First-principles data

| Formula | Symmetry | Theory | Result |
|---|---|---|---|
| K3Gd(C2O4)3·3H2O | P-1 | r2SCAN+rVV10 | elastic constant (C44) 15.8 GPa; elastic constant (C55) 16.6 GPa; elastic constant (C66) 21.2 GPa; elastic constant (C14) 4.5 GPa; elastic constant (C15) 6.8 GPa; elastic constant (C16) -1.1 GPa |
| YPd6Ga4 | P-6m2 | DFT (r2SCAN) | colour CIELAB (L*) 77; colour CIELAB (a*) 5; colour CIELAB (b*) 0.00; colour CIELAB (C*) 5 |
| Ca5YIn6 | Immm | DFT (r2SCAN) | reflectance (450 nm) 63 %; reflectance (550 nm) 59 %; reflectance (633 nm) 61 %; reflectance (650 nm) 60 % |
| SrNb5Se8 | C2/m | DFT (r2SCAN) | electrons per atom (filled shells, Nb 4d) 4.2; band centre from the Fermi level (filled shells, Nb 4d) -2.84 eV; electrons per atom (filled shells, Se 4p) 4.5; band centre from the Fermi level (filled shells, Se 4p) -4.11 eV |
| Ca2Pt2Ga | C2/c | DFT (r2SCAN) | states at the Fermi level 0.30 per eV per atom |
| Mn2Fe3Cr(PO4)6 | P1 | r2SCAN+U | electron mass (at 10° from b) 4.2 m_e; electron mass (at 10° from [10−1]) 26 m_e |
| Mo5O14 | P-1 | r2SCAN+U | mean electron mass 1.50 electron masses |
| ScCoPtGa | F-43m | DFT (r2SCAN) | colour CIELAB (L*) 75; colour CIELAB (a*) -3; colour CIELAB (b*) 2; colour CIELAB (C*) 4 |